First-principles data

Ti3ZrO8 (Cm), at a pressure of 10 GPa by GFN1-xTB (tight binding) (remark: doubtful) -> conduction-band effective mass 2.63 mₑ
alpha-dicalcium silicate (P-3m1) by r²SCAN -> theoretical smallest direct gap 4.963 eV